LAK predicts that neutral C in an interstitial position in Al3Hf2Zr2 in Cmmm (28-atom supercell) has a mean density of states in a window of roughly ±0.4 eV centred on EF of 0.511 states/eV per atom. BEEF-vdW predicts that TiV2MoSi2 in Pm has a mean density of states in a window of roughly ±0.4 eV centred on EF of 0.759 states/eV per atom. r2SCAN meta-GGA gives CFe2MnSc in P4/mmm a mean density of states in a window of roughly ±0.4 eV centred on EF of 0.630 states/eV per atom, an electron spin polarization in an energy window around EF of -27.28 % and a maximum local spin moment of 3.033 μ_B. WC predicts that a neutral Ru vacancy defect in Al3Cu2Ru in P4/mmm (24-atom supercell) (remark: doubtful) has a mean density of states in a window of roughly ±0.4 eV centred on EF of 0.290 states/eV per atom.